DFT results

Within RPBE, V2RuFe [P4/mmm] (+1.6% biaxial strain in the (100) plane) is found to have a density of states within about 0.2 eV of the Fermi level of 1.159 states/eV per atom, a spin polarisation near the Fermi level of 23.44 %, a largest spin moment on one atom of 1.931 μB, an energy relative to the unstrained cell of 6.844 meV/atom and a mean in-plane stress, positive in tension of 5.274 GPa.